Simulation summary

MgCs₂Br₃Cl (Immm, orthorhombic) / PBEsol / ΔH_f -1.89 eV/atom
Ti4C2AsP (P-6m2), (11-20) surface, 6.3 Å film / r2SCAN / average distance from each atom to its closest neighbor 2.158 angstrom / slab thickness between the outermost nuclei 5.416 angstrom / min. internuclear distance 2.033 angstrom